With LAK on r2SCAN geometries, we obtain for an O atom (neighbours In at 2.11 Å (which has 4 O), In at 2.14 Å (4 O), In at 2.20 Å (5 O), In at 2.32 Å (6 O); 3.58 Å from the defect) at an O vacancy holding one H (charge 0; as H on metal; the missing O was bonded to 2 In and 1 Zn; nearest metals In at 1.8 Å, In at 1.9 Å, Zn at 2.2 Å, Zn at 2.5 Å and In at 3.5 Å) in low-density non-crystalline InGaZnO₄ (mass density 5.24 g/cm³) (remark: a learned potential made the glass; this form is never the stable one in HSE06) a net s spin on the atom (in its PAW sphere) of 0.004 electrons and a net p spin on the atom (in its PAW sphere) of 0.042 electrons.
With r2SCAN+rVV10, we obtain for the 180° (010) wall between ferroelectric domains of Pca21 orthorhombic HfO₂ (with the tetragonal pattern reversed and the polar layers in register, which is locally Pbca, strained across the polar axis by 0% along a and -1.5% along b) (remark: not checked against measurements) a computed band gap (of a single domain, on the supercell's k-mesh) of 5.0 eV, a computed band gap (with the walls, on the supercell's k-mesh) of 4.9 eV, a valence band edge relative to a single domain's of -0.01 eV and a conduction band edge relative to a single domain's of -0.09 eV.
Calculations on gaseous RuF5 (name: ruthenium pentafluoride) with binary-encounter-Bethe (BEB) theory on Hartree-Fock orbitals with an ωB97M-V threshold (remark: not checked against measurements; its ionization threshold is unsure; Hartree-Fock's electronic state may differ from DFT's) yield an electron-impact ionization rate coefficient (Maxwellian electrons, kT = 2 eV) of 1.5e-17 m³/s, an electron-impact ionization rate coefficient (Maxwellian electrons, kT = 3 eV) of 2.4e-16 m³/s, an electron-impact ionization rate coefficient (Maxwellian electrons, kT = 5 eV) of 3e-15 m³/s and an electron-impact ionization rate coefficient (Maxwellian electrons, kT = 10 eV) of 2.8e-14 m³/s.
Calculations on Zn on Si's site next to interstitial Fe in diamond cubic Si (space group Fd-3m) (charge 0, spin 2, about Cs symmetry, nucleus: Zn with 4 Si at 2.29 to 2.48 Å and 1 Fe at 2.41 Å, part of the defect, 2.41 Å from the atom with the most spin) with r2SCAN on HSE06 geometries (remark: the isotropic part lacks core polarization) yield an isotropic ⁶⁷Zn hyperfine coupling a of -2.09 MHz and an axial ⁶⁷Zn hyperfine coupling b (A∥ = a + 2b) of -1.06 MHz.
With r2SCAN with half a core hole, we obtain for an O atom (neighbours Zn at 1.90 Å (which has 5 O), Zn at 1.92 Å (4 O), In at 2.06 Å (5 O)) in amorphous phase of In-Ga-Zn-O with 2:1:2 cation stoichiometry (defect-free quenched configuration #4, spectral broadening 1 eV, measured ZnO peak used as the energy calibration standard) (remark: such values missed their lab check; a learned potential made the glass) an onset of the O K-edge absorption (where the cross-section reaches 0.25 Mb) of 531.36 eV, a centroid of the O K-edge absorption (over 528 to 548 eV) of 538.46 eV, a peak energy of the O K-edge absorption (1st of 2 peaks) of 537.2 eV and a peak energy of the O K-edge absorption (2nd of 2 peaks) of 541.8 eV.
With r²SCAN, we obtain for an In atom (bonded to 6 O; 3.62 Å from the defect) at interstitial H (charge +1; as a hydroxyl; nearest metals Zn at 2.3 Å, Zn at 2.6 Å, In at 2.6 Å, In at 2.6 Å and Ga at 2.8 Å) in amorphous In-Ga-Zn oxide (In:Ga:Zn = 5:1:3) (remark: not checked against measurements; a learned potential made the glass; without the cell's charged background, about 0.2 eV higher per unit of positive charge; with the core hole its sign may differ) an initial-state In 1s binding-energy shift (relative to its element's mean in the defect-free film) of -0.04 eV and an initial-state In 1s binding-energy shift (relative to the same atom without the defect) of 0.04 eV.
With ωB97M-V/C-PCM//B3LYP-D4, we obtain for the formation of H₂ and GeH(OH)₂(SiH₃) from H₂O and GeH₂(OH)(SiH₃) in aqueous solution (purely implicit solvation in pure water, undissociated molecules at 1 M) (remark: checked against only a few measurements) a Gibbs energy of reaction at 25 °C of -22.2 kJ/mol.
With r²SCAN, we obtain for a Ga atom (with a share of the trapped electrons; neighbours O at 1.91, 1.94 and 2.02 Å; nearest metal Zn at 2.48 Å; 1.62 Å from the defect) at an O vacancy (charge 0; the missing O was bonded to 1 Ga and 2 Zn; nearest metals Ga at 1.6 Å, Zn at 1.6 Å, Zn at 2.8 Å, Zn at 3.0 Å and Zn at 3.3 Å) in amorphous In-Ga-Zn oxide (In:Ga:Zn = 2:1:1) (remark: such values missed their lab check; a learned potential made the glass) a quadrupole coupling C_Q of ⁷¹Ga of -25.0 MHz and a field-gradient asymmetry η of 0.87.
With r²SCAN, we obtain for SiC (polytype 4H, P63mc) with 7.6×10²⁰ cm⁻³ of N impurities at 1.56% occupancy of the Si sublattice (periodic supercell, dopant charge state q = 0, k site next to 4 C, undoped r2SCAN cell parameters, site point group Cs, SOC not included) (remark: not checked against measurements; another form is close in energy, and other methods may prefer it) a computed mean energy of the majority-spin impurity band in the gap (above the valence band edge) of 0.85 eV, a computed bottom of the majority-spin impurity band in the gap (above the valence band edge) of 0.72 eV, a computed top of the majority-spin impurity band in the gap (above the valence band edge) of 0.91 eV, a filling of the majority-spin impurity band in the gap of 100 %, a share on N of the majority-spin impurity band in the gap of 35 % and a share on N's neighbors of the majority-spin impurity band in the gap of 31 %.
Calculations on F_O in amorphous In-Ga-Zn-O (In:Ga:Zn = 1:2:1) (where the host O had bonds of 1.86 Å to Ga and 2.06 and 2.16 Å to In, Fermi level at the bottom of the conduction band, with respect to 1/2 F₂ and 1/2 O₂) with HSE (remark: a learned potential made the glass; not checked against measurements; one site in one model; may include the glass's own relaxation; the ion has left its site, so it's more like an interstitial near a neutral vacancy) yield a formation energy (charge -1) of -0.04 eV.
Calculations on the gas-phase ion-pair formation e⁻ + Ge(CH2Ph)Cl3 → GeCl3⁻ + CH2Ph⁺ + e⁻ with r2SCAN-D4//ωB97X-D3(BJ) (remark: not checked against measurements) yield a thermochemical threshold energy at 0 K of 6.16 eV.
With PBE0-D3(BJ) on r2SCAN+rVV10 geometries, we obtain for the reaction Si-O + H2O → Si-OH + H-O of one molecule with one Si-O bond in amorphous MgSiO3 (at one 1.71 Å bond picked for a low product, with the attacked Si bonded to 4 O, and the leaving O to 2 Si and 1 Mg at angles of 112° and 112° to the bond) (remark: not checked against measurements; a learned potential made the glass; other bonds change too; the search is unsure in glasses with a metal; counted from a lower form of the glass) an energy of the molecule beside the bond before it reacts (relative to the free gas and the empty glass) of -0.48 eV.
Calculations on perovskite-type SrTiO₃ ((001) film clamped to the lattice of BaSnO3, space group Ima2, pseudocubic axes a ≤ b, single domain at 0 K and fixed strain) with r2SCAN+rVV10 with PBEsol's Born charges and ε∞ (remark: this method missed its lab check; the cell is polar, so this may be a frozen ferroelectric's response; omits the quantum motion that keeps real SrTiO3 non-polar) yield a permittivity between fields of ±1 MV/cm (normal to the film) of 35.2, a polarization induced by 1 MV/cm (normal to the film) of 3.03 μC/cm² and an energy density stored at 1 MV/cm (normal to the film) of 1.50 J/cm³.
With rev-vdW-DF2, we obtain for the reaction Al(CH3)2F* → Al(CH3)2* + F* on Al/Rh-terminated RhAl(110) (remark: this method puts whole depositions too far uphill) a reaction energy (each species adsorbed separately) of 0.85 eV.
With rev-vdW-DF2, we obtain for CH₂OH* on Mo(111) a net Bader charge on the adsorbate of -0.55 e, a work function change on adsorption (one adsorbate per 1.2 nm²) of -0.10 eV and a highest harmonic wavenumber of the adsorbate of 3245 cm-1.
With GGA-PBEsol, we obtain for the [11̄1] step on the (110) surface of Ta (space group Im3̄m) (unreconstructed monatomic step, vicinal (5 4 1̄) surface, terrace width 12.1 Å, Ta atom with coordination number 8 (cutoff 3.41 Å)) an outward displacement from the bulk site (normal to the vicinal surface) of -0.21 Å, a mean change in its bond lengths from the bulk of -3.1 % and a centre of its occupied d states (relative to the Fermi level) of -1.53 eV.
With HSE06 on r2SCAN geometries, we obtain for an O atom (bonded to 1 In and 2 Ga at 1.83 to 2.12 Å) in non-crystalline In-Ga oxide of metal composition In:Ga = 1:1 (quenched structure 4, no defects) (remark: such values missed their lab check; a learned potential made the glass) a quadrupole coupling C_Q of ¹⁷O of 6.32 MHz.
With ωB97M-V//ωB97X-D3(BJ), we obtain for the reaction Sc(NCO)₃(g) + e⁻ → Sc(NCO)₂(g) + NCO⁻(g) (remark: not checked against measurements) a thermochemical threshold energy at 0 K of 1.70 eV.
With r2SCAN+rVV10, we obtain for the reaction Si-N + HF → Si-F + H-N of one molecule with one Si-N bond in Si₂N₂O in non-crystalline form (one bond chosen for a low-lying TS, d(Si–N) = 1.75 Å, ∠Si–N–Si = 115° and 154° from this bond, 4 N on the attacked Si, 3 Si on the leaving N) (remark: not checked against measurements; a learned potential made the glass) an energy of the molecule beside the bond before it reacts (relative to the free gas and the empty glass) of -0.43 eV.
Calculations on a C atom (in a molecule with no bond to the surface; bonded to 2 C and Si) of intact adsorbed SiPh(OMe)3 on am-SiO₂ with a surface concentration of 4.1 Si-CH₃ moieties per nm² (adsorbed at an areal density of 0.69/nm²) with r2SCAN+rVV10 (remark: one small patch, and a learned potential made the glass) yield a bond length C-C of 1.40 Å, a bond length C-Si of 1.85 Å and a height above the adsorbate-free surface's top heavy atom of 0.2 Å.
With CCSD(T)//ωB97X-D3(BJ), we obtain for (CF₃)₂CO → CF₃C(O)CF₂ + F (gas phase) (parent molecule: hexafluoroacetone) (remark: not checked against measurements) a bond dissociation energy at 0 K of 4.84 eV.
With HSE06-D3(BJ)//r2SCAN+rVV10, we obtain for the reaction N-H* + Mo(NtBu)2(NMe2)2 → N-Mo(NtBu)2(NMe2)* + HNMe2 (Mo(NtBu)2(NMe2)2 = bis(tert-butylimido)bis(dimethylamido)molybdenum) at a full inhibitor layer of acetic acid (bound by AcOH + NH2* → C2H3O2* + NH3; 4.3 per nm²), less one molecule per cell, on a-Si₃N₄ slab terminated by NH₂ (4.3 nm⁻²) and NH (4.3 nm⁻²) (lateral cell area: 1.16 nm²) (remark: not checked against measurements; its edge-sharing tetrahedra may be unusually reactive; one patch of a glass that a learned potential made; the separated products may be too high; the slab has a lower form) a reaction energy (from the separated reactants to the separated products) of -0.40 eV.
With r2SCAN+rVV10, we obtain for the reaction Hf(NMe2)4 → Hf(NMe2)3* + NMe2* (Hf(NMe2)4 = tetrakis(dimethylamido)hafnium) at a full inhibitor layer of pyridine (bound by pyridine → pyridine*; 2.5 per nm²) on bare ruthenium(0001) (lateral cell area: 1.57 nm²) (remark: not checked against measurements; from a constrained structure, not a true saddle) a transition-state energy (relative to the separated reactants) of 1.18 eV, an activation barrier (from the adsorbed state) of 2.14 eV and a shift of the transition-state energy by the inhibitor (inhibited less uninhibited surface, each at its best site) of 4.38 eV.
With unimolecular rate theory on r2SCAN-D4//PBE0-D3(BJ), we obtain for gaseous Al(CH3CH(CH2)CH3)2(EtCp) (partial pressure 10 Pa in 100 Pa of N₂) (remark: the same calculation in ωB97M-V missed its lab check on main-group rates) a log10 of the total one-step unimolecular decomposition rate in s⁻¹ (100 °C) of -3.9, a log10 of the total one-step unimolecular decomposition rate in s⁻¹ (200 °C) of -0.3, a log10 of the total one-step unimolecular decomposition rate in s⁻¹ (300 °C) of 2.1, a log10 of the total one-step unimolecular decomposition rate in s⁻¹ (400 °C) of 3.8 and a temperature at which the total one-step unimolecular decomposition rate reaches 0.01 s⁻¹ of 145 °C.